| crystal | system | functional | remark | result |
|---|---|---|---|---|
| amorphous indium gallium zinc oxide with an atomic ratio of In:Ga:Zn = 5:1:3 | In atom (bonded to 6 O; 3.51 Å from the defect) at an O vacancy holding one H (charge +1; as H on metal; the missing O was bonded to 3 In and 1 Zn; nearest metals In at 2.0 Å, In at 2.2 Å, Zn at 2.2 Å, In at 2.7 Å and In at 3.5 Å) | HSE06 on r2SCAN geometries | such values missed their lab check, which had only other elements; a learned potential made the glass | ¹¹⁵In NMR quadrupolar coupling parameter C_Q -244 MHz |
| gaseous GaMe(nPr)⁻ | singlet, anion of: methyl(propyl)gallium | ωB97X-D3(BJ) | - | Ga–C distance (center to ligand) 2.093 Å; carbon–gallium–carbon angle 95 degrees |
| SiCl₂I₂ on the Si-terminated (101̄2) surface of TaSi₂ | - | rev-vdW-DF2 | this method missed its lab check | surface binding energy of the adsorbate, Eb (negative if bound) -0.60 eV; formation energy relative to HCl(g), SiH₄(g), HI(g) and H₂(g) -3.46 eV |
| HF-induced rupture of the Si–Si bond in the model silicon cluster SiH₂(SiH₃)-SiH₃ in water with HCl present | 3 more waters included explicitly, 1 mol dm⁻³ etchant with its components already associated, proceeds directly with no adduct | r2SCAN-D4/SMD//B3LYP-D4 | this method missed its lab check; the change with temperature is unreliable | common logarithm of the transition-state theory (TST) rate per bond per second with 1 molar pre-associated etchant at 80 °C -8.2 |
| amorphous indium gallium zinc oxide with an atomic ratio of In:Ga:Zn = 5:1:6 | Zn atom (bonded to 4 O; 3.70 Å from the defect) at an O vacancy (charge 0; the missing O was bonded to 2 In and 2 Zn; nearest metals In at 1.4 Å, Zn at 2.2 Å, Zn at 2.6 Å, Zn at 2.6 Å and In at 2.7 Å) | LAK on r2SCAN geometries | such values missed their lab check; a learned potential made the glass | C_Q(⁶⁷Zn) 15.4 MHz |
| hydroxylated (101) surface of α-cristobalite SiO₂ with 4.9 single silanol groups nm⁻² | etch step (*O)2(*S)SiF + HF(g) + H2O(g) → (*O)(*S)SiF2 + *OH + H2O(g) (HF breaking the Si-O back bond, with H2O as the proton's relay; S in place of one of the site's O neighbours), 1.63 nm² surface cell | transition-state theory on HSE06-D3(BJ)//r2SCAN+rVV10 | r2SCAN+rVV10 missed its lab check on barriers; the products lie above the transition state | log10 k_ads→TS (s⁻¹) at 25 °C, adsorbed state as reactant -10.1; log10 k_ads→TS (s⁻¹) at 250 °C, adsorbed state as reactant -0.8; log10 k_ads→TS (s⁻¹) at 600 °C, adsorbed state as reactant 4.0 |
| aqueous conversion of [Co(C4H4O6)(H2O)4]⁺ (octahedral, singlet, ligand bound by 1 alcohol O and 1 carboxyl O, protonated at alcohol O and carboxyl O) to [Co(C4H5O6)(OH)(H2O)3]⁺ (octahedral, quintet, ligand bound by 1 alcohol OH and 1 carboxyl O, protonated at alcohol O, carboxyl O and coordinated alcohol O) | balanced by liquid water; ligand, in any protonation state: L-tartrate | PBE0-D3(BJ)/SMD//B3LYP-D4 with no outer waters | not checked against measurements | standard Gibbs energy change at 25 °C 12.1 kJ/mol |
| a free-standing (101) film of 5 cation layers cut from tetragonal (P42/nmc) HfO2 | indexed on a 3.6 × 3.6 × 5.2 Å cell, 1×2 cell, bare | r2SCAN+rVV10 | not checked against measurements; it may have no barrier to the lower form; only metastable | E_surf (mean of both faces) 1.54 J/m^2; ΔE vs. bulk monoclinic (P21/c) 558.5 meV per cation; energy relative to the most stable structure found for this film 17 meV per cation; magnitude of the vacuum potential step across the slab 0.01 eV |
| SnO₂ (P42/mnm) heavily doped with Se to 1.1×10²¹ cm⁻³ (2.08% substitution of O) | periodic array of neutral dopants, at the undoped r2SCAN lattice, site symmetry m, no spin-orbit coupling | TASK on r2SCAN geometries | not checked against measurements; another form is close in energy, and other methods may prefer it | root-mean-square matrix element for electron scattering by dopants, multiplied by the cell volume, at wavevector transfer 0.65 Å⁻¹ and 1.50 eV from the band edge 46 eV Å³ |
| gas-phase dissociative electron attachment e⁻ + GaCl(NEt2) → Ga(NEt2) + Cl⁻ | - | ωB97M-V//ωB97X-D3(BJ) | not checked against measurements | thermodynamic threshold (T = 0 K) -1.15 eV |
| adsorbed MoI₃ on β-phase Mo₂N(001) with a mixed Mo–N termination | - | optB88-vdW//rev-vdW-DF2 | the same calculation in rev-vdW-DF2 missed its lab check; some starts fell apart, so it may be short-lived | surface binding energy of the adsorbate, Eb (negative if bound) -5.63 eV; formation energy with Mo(s), HI(g) and H₂(g) as reference states -5.04 eV |
| reaction AlH2(hfac)* → AlH(hfac)* + H* on Al-terminated θ-CuAl2(001) | hfac: hexafluoroacetylacetonate | harmonic transition-state theory on r2SCAN+rVV10//rev-vdW-DF2 | the same calculation in rev-vdW-DF2 missed its lab check on barriers | log10(kf/s⁻¹) at 200 °C 10.1; log10(kf/s⁻¹) at 300 °C 10.7; log10(kf/s⁻¹) at 400 °C 11.1; log10 of the reverse rate constant in s⁻¹ at 300 °C, per site at unit coverages 11.1; log10 of the reactive uptake coefficient per gas-surface collision at T = 300 °C 0.0 |